First-principles data

PBEsol predicts that Pca2_1 ZrO$_2$:Si with 6.25% Si on the cation sublattice and 1.56% uncompensated O vacancies on the O sublattice (fully relaxed, single Zr$_{30}$Si$_2$O$_{63}$ SQS) (remark: not checked against measurements) has a mean static permittivity (at fixed strain) of 26.3, a mean optical permittivity of 5.70, a static permittivity along the long axis a (at fixed strain) of 21.0, a static permittivity along b (at fixed strain) of 28.7 and a static permittivity along the polar axis c (at fixed strain) of 29.2. r²SCAN+rVV10 gives the etch step HBr(g) → Br (on 2 Cu) + H (on 3 Cu) (HBr breaking its H-Br bond) on uncovered Cu(110) surface (1.08 nm² slab cell) (remark: not checked against measurements; no saddle was found) an activation barrier (from the start of the path) of 0.00 eV. r²SCAN on r²SCAN+rVV10 geometries predicts that a surface Ti atom (bonded to 7 Si, and to F of the adsorbate; 0.2 Å above the adsorbate-free surface's top heavy atom; one of 2 alike) beside reacted XeF2 (split into Xe (on Ti) and 2 × F (on Ti)) on bare C54-TiSi2(001) (coverage 0.64 per nm²) (remark: the thin slab distorts; the surface is metastable, as it has a lower form; other products may be lower) has a Bader charge of Ti (ground state) of 1.51 e and a Bader charge of Ti (with the core hole, counting its charge) of 1.10 e. r²SCAN with half a core hole gives an O atom (neighbours Zn at 1.99 Å (which has 5 O), In at 2.16 Å (5 O), In at 2.18 Å (6 O), In at 2.28 Å (5 O)) in In-Ga-Zn oxide (amorphous, 5:1:3 metal atomic ratio) (quenched structure 3, no defects, broadening of 1 eV, energy axis shifted so the ZnO peak matches experiment) (remark: such values missed their lab check; a learned potential made the glass) an onset of the O K-edge absorption (where the cross-section reaches 0.25 Mb) of 531.34 eV, a centroid of the O K-edge absorption (over 528 to 548 eV) of 538.52 eV, a peak energy of the O K-edge absorption (1st of 4 peaks) of 532.7 eV, a peak energy of the O K-edge absorption (2nd of 4 peaks) of 535.0 eV, a peak energy of the O K-edge absorption (3rd of 4 peaks) of 539.5 eV and a peak energy of the O K-edge absorption (4th of 4 peaks) of 547.0 eV.